Within DFT-r2SCAN, LiDyS$_{2}$ [R-3m] is found to have a number of electrons in occupied 5d states per Dy atom of 1.8, a number of electrons in occupied 3p states per S atom of 4.9 and a centroid of the occupied S 3p PDOS (E$_{VBM}$ = 0) of -1.79 eV.
Within r²SCAN+rVV10, CdSb2H4F16 [P-1] is found to have a number of electrons in occupied 4d states per Cd atom of 10, a centroid of the occupied Cd 4d PDOS (E$_{VBM}$ = 0) of -4.32 eV, a number of electrons in occupied 5s states per Sb atom of 0.6, a centroid of the occupied Sb 5s PDOS (E$_{VBM}$ = 0) of -6.90 eV, a number of electrons in occupied 5p states per Sb atom of 0.8 and a centroid of the occupied Sb 5p PDOS (E$_{VBM}$ = 0) of -3.49 eV.